crystal; space group; case; theory; remark; result; observed
scandium iron germanide (ScFeGe); P4/nmm; Co incorporated on the Fe sublattice, site fraction 1/8; DFT-PBEsol; -; "density of states within about 0.4 eV of the Fermi level 0.963 states/eV per atom; spin polarisation near the Fermi level -31.81 %; net spin moment of the cell 7.223 μB; largest spin moment on one atom 1.486 μB"; -
hafnium silicide (Hf3Si2); P4/mbm; Ir incorporated on the Si sublattice, site fraction 1/12; DFT-r2SCAN; -; density of states within about 0.4 eV of the Fermi level 0.641 states/eV per atom; -
Co-Pt-Pd compound Co4Pt3Pd; P4/mmm; -; DFT-r2SCAN; -; "density of states within about 0.4 eV of the Fermi level 0.846 states/eV per atom; spin polarisation near the Fermi level -64.91 %; largest spin moment on one atom 2.171 μB"; -
RuB2; Pmmn; -; DFT-PBEsol; -; density of states within about 0.4 eV of the Fermi level 0.255 states/eV per atom; -
Cu4Hf2Se5S; Pm; -; DFT-HSE06; -; calculated band gap 1.23 eV; -
hafnium zirconium nitride (HfZrN); P3m1; (11-20) face, t_film = 8.1 Å; r2SCAN+SOC; -; work function 3.07 eV; -
rock-salt ZnO; Fm-3m; -; DFT-r2SCAN; -; lattice constant a 4.268 Å; a = 4.275 Å (rocksalt, high-pressure phase, zero-pressure cell, X-ray diffraction)
Ba2SrFe2PbO9; P-3m1; -; BLYP; doubtful: it includes the strain energy of another functional's geometry; formation energy -1.86 eV/atom; -
indium aluminum arsenide (In2AlAs3); C2221; (110) face, t_film = 5.6 Å; rMS-RPBEl; doubtful: the cells may differ in a second way, such as a distortion that only some of them made, so their differences needn't come from the stated change; electron affinity 3.71 eV; -
CmAs; Fm-3m; -; DFT-r2SCAN; -; volume 25.9 Å³/atom; -
CoPtCu4; P-3m1; (10-10) surface, 13.5 Å film; BEEF-vdW; doubtful: it includes the strain energy of another functional's geometry; surface energy 1.52 J/m2; -
LaYSbO2; I4mm; (100) surface, 5.9 Å film; DFT-PBEsol; -; surface energy 0.92 J/m2; -